DFT results

At the r²SCAN+U+rVV10 level, Ti$_2$InI$_6$ (C2) shows a net μ$_{spin}$ (SOC) of 3.01 μB per formula unit. According to r2SCAN meta-GGA, Ga$_3$Nb$_4$Y$_2$C$_3$ (C2/c) has a shortest Nb–C bond length of 2.16 angstrom, a shortest Y–C bond length of 2.49 angstrom and a minimum Ga–Ga interatomic distance of 2.81 angstrom. According to r2SCAN meta-GGA, GaNiPd$_2$ (Fmmm) has an electronic density of states at the Fermi level N(E$_F$) of 0.54 per eV per atom. According to r2SCAN meta-GGA, Mg2Ir5AlSi2 (P4/mbm) has a shortest Ir–Si bond length of 2.34 angstrom, a shortest Ir–Al bond length of 2.61 angstrom and a shortest Mg–Si bond length of 2.68 angstrom. According to r2SCAN meta-GGA, Rb2HgZn3F12 (P21/m) has a density of states at the Fermi level with spin-orbit coupling of 0.30 per eV per atom. According to r2SCAN meta-GGA, GaZnAgF$_6$ (P$\bar{3}$1c) has a V$_{zz}$(Ga) of 1.10 ×10²¹ V/m², an asymmetry parameter of the electric field gradient at Ga of 0.00, a Ga quadrupolar coupling constant C$_Q$ (absolute value) of 4.54 MHz, a highest Ga NQR frequency of 2.27 MHz, a V$_{zz}$(F) of -7.88 ×10²¹ V/m² and an asymmetry parameter of the electric field gradient at F of 0.80. At the r2SCAN meta-GGA level, InV9S12 (R-3) shows a separation of the two highest valence bands in the VBM spin channel of 0.04 eV. At the r²SCAN shifted to the HSE06 gap level, BaCuTe$_2$O$_6$ (C2/c) shows a long-wavelength limit of the optical refractive index n$_∞$ of 1.86, a high-frequency relative permittivity of 3.46, a refractive index at 589 nm of 1.90, an optical birefringence (λ → ∞) of 0.128, a refractive-index anisotropy at 589 nm of 0.146 and a V-number of 32. According to r2SCAN meta-GGA, Mo$_5$Ta (Cmmm) has an E$_f$ of -0.09 eV per atom. At the r²SCAN+rVV10 level, C$_{28}$H$_{26}$N$_4$S$_4$ (P$\bar{1}$) shows a conduction-band density-of-states effective mass of 14 m0, an effective density of states for electrons at T = 300 K of 1.3e+21 cm^-3, an energy separation between the two lowest conduction bands of 1.65 eV, a hole effective mass of 9.0 m0, an effective hole mass for density of states calculations of 5.6 m0 and a hole effective density of states (Nv) at 300 K of 3.3e+20 cm^-3. At the r2SCAN meta-GGA level, In$_2$Pd$_6$P (P$\bar{6}$2m) shows a spectral reflectance R(λ) at 450 nm of 53 %, a spectral reflectance R(λ) at 550 nm of 62 %, a spectral reflectance R(λ) at 633 nm of 59 % and a spectral reflectance R(λ) at 650 nm of 57 %. According to r²SCAN shifted to the HSE06 gap + SOC, Ca3PbS4 (Pmmm) has a calculated onset energy in excess of the band gap E$_g$ of 0.05 eV, an E$_{onset}$ (direct absorption, α = 10/μm) of 2.38 eV, a direct-transition absorption coefficient α(589 nm) of 0.82 per μm and a η$_{max}$ of an ideal 0.5 μm thick solar cell (direct transitions only) of 19.7 %. According to r2SCAN meta-GGA, Cu$_4$CaSr$_2$O$_8$ (Cmmm) (remark: elastically unstable) has a stiffness coefficient c$_{44}$ of -19.2 GPa, a stiffness coefficient c$_{55}$ of 72.0 GPa and a stiffness coefficient c$_{66}$ of 65.9 GPa. According to r²SCAN+rVV10 shifted to the HSE06 gap, C$_9$H$_{10}$F$_6$O$_5$ (P2$_1$) has an E$_{onset}$ (direct absorption, α = 1/μm) of 6.68 eV, a calculated onset energy in excess of the band gap E$_g$ of 0.08 eV, an E$_{onset}$ (direct absorption, α = 10/μm) of 8.29 eV, a direct-transition absorption coefficient α(589 nm) of 0.00 per μm and a η$_{max}$ of an ideal 0.5 μm thick solar cell (direct transitions only) of 0.0 %. According to r2SCAN meta-GGA, Sc4CoNi2Cu (R-3m) has an E$_f$ of -0.37 eV per atom. According to r2SCAN meta-GGA, Sn$_7$Ag$_2$Sr$_3$ (P2/m) has a spectral reflectance R(λ) at 450 nm of 57 %, a spectral reflectance R(λ) at 550 nm of 58 %, a spectral reflectance R(λ) at 633 nm of 64 % and a spectral reflectance R(λ) at 650 nm of 65 %.